## V5Mn6Ga (C2/m)
r²SCAN results
remark: doubtful
unit-cell parameter a: 7.316 Å
b: 12.70 Å
lattice constant c: 4.234 Å

## orthorhombic ordered Mg0.25Zn0.5Cd0.25O (Pmmm)
r²SCAN results
reciprocal of the direction-averaged inverse hole effective mass: 1.752 m0

## Zr2MoCu, (110) film, roughly 7 Å in thickness, outermost Cu sites occupied by Au
LDA results
average DOS within approximately ±0.2 eV of the Fermi level: 1.064 states/eV per atom

## monoclinic MgGa5 (C2/m), (0 1 0) surface plane, 8.0 Å thick
LDA results
workfunction: 4.22 eV

## beta-Mn-type Mo3Al2C, point defect Cu_Mo, substituted fraction x = 1/12
r2SCAN+D3(BJ)-ATM results
average DOS within approximately ±0.4 eV of the Fermi level: 0.520 states/eV per atom

## orthorhombic Sn2SiGe3 (Pmm2), point defect N_Ge (next to 2 Ge and 2 Si), substituted fraction x = 1/12
GGA-PBEsol results
remark: doubtful
substitutional energy: 1.33 eV

## orthorhombic Pd5Sn (Cmmm), point defect Vac_Pd[0] (site 3 of 3), 36-atom supercell, Pd-rich conditions
r2SCAN+D3(BJ)-ATM results
defect formation energy: 1.28 eV

## MgZrSb, (100) film, about 11 Å thick (on the ordered crystal's own axes), with Cd for the outermost Mg
GGA-PBEsol results
average nearest-neighbor distance: 2.929 Å
vertical height h between the lowest and highest atoms: 8.946 Å
nearest-neighbor distance between a substituted site and the rest of the film: 3.039 Å

## monoclinic Ba3Pd2Ge4 (C2/m), (1 1 0) surface plane, 11.9 Å thick
r²SCAN results
average nearest-neighbor distance: 2.742 Å
film thickness (nucleus to nucleus): 10.75 Å
min. internuclear distance: 2.424 Å

## NaNbO3 (R3c), neutral O vacancy, 40-atom cell
HSE12 results
remark: doubtful: the cells may differ in a second way, such as a distortion that only some of them made, so their differences needn't come from the stated change
calculated largest energy gap near the Fermi level: 2.688 eV
experiment: undoped NaNbO3 (perovskite, Pbcm): band gap = 3.3 eV

## tetragonal Mn2B (I4/mcm), (1 0 1) surface plane, 6.3 Å thick
MACE-MPA-0 (machine-learned potential) results
specific surface energy: 2.87 J/m^2

## monoclinic LaAgSeTe (P2_1/c), point defect S_Te, substituted fraction x = 1/8
r²SCAN results
unit-cell parameter a: 6.903 Å
b: 7.970 Å
lattice constant c: 7.846 Å
mean distance between the dopant and its 3 nearest neighbours: 2.608 Å
ΔV/V (per-atom volumes): -0.991 %

## Y4SiSe3 (I4/mmm), neutral Se vacancy (site 2 of 2), 32-atom cell
LDA results
average DOS within approximately ±0.4 eV of the Fermi level: 0.378 states/eV per atom

## monoclinic K2BeO2 (P2_1/c)
HSE results
calculated E_g^dir: 4.818 eV

## tetragonal WCo8 (I4/mmm)
MACE-MPA-0 (machine-learned potential) results
remark: without LO-TO splitting
highest Γ-point phonon frequency: 242 cm⁻¹

## SrPd4Bi2, (001) film, about 11 Å thick, orientation given in the ordered crystal's axes, with antimony in place of the outermost bismuth
HSE03 results
workfunction: 3.95 eV

## tetragonal Ag3Cu2 (P4/nmm)
HSE results
average DOS within approximately ±0.2 eV of the Fermi level: 0.253 states/eV per atom

## rhombohedral Nb2GaC (R-3m)
mBEEF results
average DOS within approximately ±0.2 eV of the Fermi level: 0.440 states/eV per atom
Fermi velocity averaged over the Fermi surface: 4.932 10⁵ m/s

## monoclinic Cu4In2SnSb (Pm)
GAM results
average volume per atom: 18.9 Å³/atom

## NbIr7 (Fm-3m), neutral Ir vacancy (next to 10 Ir and 2 Nb), 32-atom cell
MGGAC results
average DOS within approximately ±0.4 eV of the Fermi level: 0.754 states/eV per atom

## cubic Mg2RuH6 (Fm-3m)
GGA-PBEsol results
average volume per atom: 7.9 Å³/atom

## YAgS2 (P3m1)
HSE results
isotropic shear modulus μ (Hill approximation): 20.00 GPa
Hill Young's modulus E_H: 54.21 GPa
single-crystal elastic constant C11: 108.7 GPa
single-crystal elastic constant C12: 42.38 GPa
single-crystal elastic constant C13: 42.14 GPa
single-crystal elastic constant C33: 91.94 GPa

## tetragonal La2Au2Al (P4/mbm), (1 0 0) surface plane, 11.8 Å thick
r²SCAN results
average nearest-neighbor distance: 2.898 Å
film thickness (nucleus to nucleus): 10.34 Å
min. internuclear distance: 2.647 Å

## monoclinic HfTa4CN3 (Cm)
GGA-PBEsol results
formation energy from the elements: -1.08 eV atom⁻¹

## La3Bi7, (010) film, thickness: approx. 13 Å
rev-vdW-DF2 results
average DOS within approximately ±0.2 eV of the Fermi level: 0.525 states/eV per atom

## B3 MgS, point defect Li_i[0], 54 atoms per supercell
r²SCAN results
largest displacement magnitude among host-lattice atoms: 0.117 Å

## Ba2H3I (P-3m1), neutral F interstitial, 24-atom cell
HSE results
remark: doubtful
calculated largest energy gap near the Fermi level: 1.373 eV

## monoclinic Ga3TeSeS (Cm)
PET-OMAD-S+D3(BJ) (machine-learned potential) results
formation energy from the elements: -0.47 eV atom⁻¹

## monoclinic Ba3Zn2P4 (C2/m), (0 1 0) surface plane, 4.3 Å thick
HSE03 results
E_vac − E_CBM: 1.79 eV

## T′-La4Ni3O8
r²SCAN results
average DOS within approximately ±0.4 eV of the Fermi level: 0.193 states/eV per atom
spin polarization P close to the Fermi level: -31.34 %
max. atomic spin moment m_s: 0.740 μ_B

## VTaO4 (C2/m), neutral Ta interstitial, 36-atom cell
r²SCAN results
net spin magnetic moment per cell: 17 μ_B
max. atomic spin moment m_s: 2.031 μ_B

## triclinic Ta2V2C3 (P-1)
PBEsol+DMFT results
largest local d moment surviving at long times in the paramagnet: 0.174 μ_B
max. instantaneous d moment: 1.762 μ_B
quasiparticle mass enhancement: 1.164